DFT results

r2SCAN meta-GGA predicts that orthorhombic Mg2Cd2SeTe3 (space group #42) has a calculated minimum direct energy gap of 1.901 eV.